Compound; Symmetry; System; Method; Remark; Total magnetic moment per cell [Bohr magnetons]; Largest on-site spin moment [Bohr magnetons]
W4S5Se3; P3m1; Ta substituting for W (site 4 of 4), 1 in 12; LDA; doubtful; 0.002; 0.001